DFT results

According to GGA-PBEsol, Mo grain-boundary diffusion in the Σ = 11 (113)[1-10] symmetric tilt GB of FCC Ir (remark: the same calculation in r2SCAN missed its lab check) has a vacancy-mediated migration barrier of substitutional Mo on Ir sites along [1-10], as an Mo–vacancy pair of 1.37 eV and a vacancy-mediated migration barrier of substitutional Mo on Ir sites along [33-2], as an Mo–vacancy pair of 2.78 eV.